Computed values

crystal; symmetry; functional; result; measured
InNbF₆; Fm3̄m; PBE; theoretical lowest direct bandgap 3.23 eV; -
PdPtF6; R-3; PBE; "crystallographic density Dx 6.09 g/cm3; energy above the lowest-energy combination of other phases -68 meV atom⁻¹; energy of cohesion 3.31 eV atom⁻¹"; -
Cs₂OsCdH₆; Fm3̄m; r²SCAN; net magnetization 0.00 μ_B/atom; -
CsMnBr3; P63/mmc; r2SCAN+U+rVV10; "transport spin polarization for the optimal current direction 0.0 %; maximal altermagnetic spin-splitting energy 0.00 eV; average altermagnetic (AM) splitting of opposite-spin bands 0.000 eV; energy gain of the most stable altermagnetic configuration over the lowest non-altermagnetic one -0.3 meV per magnetic atom"; -
BaB₂S₄; Cc; PBE; net magnetization 0.00 μ_B/atom; -
Li₂RuF₆; P4₂/mnm; r²SCAN; "max. atomic moment 1.17 μB; spontaneous magnetization 0.00 T; energy gain of the FM state over the most stable alternative spin configuration -1 meV per magnetic atom"; -
Cs2Co3O6; P1; r2SCAN+U; E_f -1.20 eV atom⁻¹; -
KGe; C2/c; mBJ; theoretical Eg^dir − Eg (mBJ) 0.07 eV; -
LaNi₅P₃; Cmcm; PBE; E_f -0.83 eV atom⁻¹; -
LuOCl; Pmmn; r2SCAN+D4; "crystallographic density Dx 6.01 g/cm3; energy above the lowest-energy combination of other phases 63 meV atom⁻¹"; -
griceite (LiF); -; r2SCAN+rVV10; Young's modulus 144 GPa; Young's modulus = 91 GPa
KNi2TeSe; P4/mmm; r²SCAN; "crystallographic density Dx 5.47 g/cm3; energy above the lowest-energy combination of other phases 35 meV atom⁻¹; energy of cohesion 3.54 eV atom⁻¹; DOS at the Fermi level 0.45 per eV per atom"; -